First-principles data

[r2SCAN+rVV10] free-standing (001) slab of tetragonal (P42/nmc) ZrO2 with 6 cation layers, top and bottom surfaces each with 1 O swapped for as many NH per 26 Å², Miller indices of the 3.6 × 3.6 × 5.2 Å cell (remark: not checked against measurements): longitudinal surface stress along the 5.08 Å edge of the surface cell (negative if compressive) = 1.17 N/m, tension-positive surface stress at right angles to the cell's 5.08 Å side = 1.17 N/m, shear surface stress along the 5.08 Å cell edge (absolute value) = 5.07 N/m